compound & space group & case & theory & transition level ε(+/0) measured from the VBM [eV] & transition level ε(+/0) measured down from the CBM [eV] \\
\hline
Sr3AlAs3 & Cmce & Se on As's site, site 16g at 0.16 0.2 0.62 & HSE06 hybrid DFT & 1.55 & 0.03 \\